{"compound": "Sr2Ni9Zn", "space_group": "Cmmm", "method": "DFT (r2SCAN)", "net spin moment [Bohr magnetons per atom]": 0.3}